Computed values

α-PbO2-type SnO2, (100) surface, 4.7-Å-thick slab; GGA-PBE; electron affinity 6.28 eV; vs expt.: SnO2 (P42/mnm): electron affinity = 4.5 eV
H2NiO2 (P-3m1), sheet, 1 layer; LDA+U; electron affinity 1.53 eV
rhombohedral CrBr3, 2D form, 2-layer stack; r2SCAN+rVV10; electron affinity 4.87 eV
GaAlN2, (11-20) film, about 8 Å thick, with In for the outermost Ga; HSE06@PBE; electron affinity 3.55 eV
R-Nb2O5 (C2/m), (110) surface, 11.0 Å film; r²SCAN; electron affinity 4.20 eV; vs expt.: Nb2O5 (phase not stated): electron affinity = 4.25 eV
2H-ZnS, (10-10) surface, 13.1-Å-thick slab; r²SCAN; electron affinity 3.38 eV; vs expt.: ZnS (zincblende, F-43m): electron affinity = 3.9 eV
CaMgSi, (010) surface slab, roughly 9 angstroms thick; GGA-PBE; electron affinity 3.12 eV
tetragonal GeO2, (100) surface, 6.6-Å-thick slab; GGA-PBE; electron affinity 6.34 eV
AlNbO4 (Cmmm, no. 65), (010) surface, 13.2-Å-thick slab; r²SCAN; electron affinity 5.36 eV
3R-WS2 (R3m, no. 160), 2D form, 1-layer-thick film; r2SCAN+D3(BJ)-ATM; electron affinity 3.97 eV
CsBSe3 (P21/c), (001) surface, 8.9 Å film; GGA-PBEsol; electron affinity 2.92 eV
AgP2 (P2_1/c, no. 14), (001) surface, 10.7-Å-thick slab; HSE06+D3(BJ) (remark: doubtful: the step to a band edge, which was taken from another method's bands, may not hold here); electron affinity 5.05 eV
CaMg2I6, neutral v_Mg in a sheet, periodic cell with 27 atoms; GGA-PBE (remark: doubtful); electron affinity 4.50 eV
Ge5Si (P3m1), (11-20) surface, 8.1 Å film, hydrogen-capped; r2SCAN+rVV10; electron affinity 3.37 eV
Mo3S4SeTe (Cm, no. 8), 2D form, 1-layer-thick film; HSEsol (remark: doubtful); electron affinity 3.72 eV
Hf2SnS6 (C2/m), sheet, 1 layer; PBE+D3(BJ); electron affinity 5.44 eV